When GdPd2Si [Pnma, No. 62] is calculated with r2SCAN, the volume per atom is 17.8 Å³ per atom.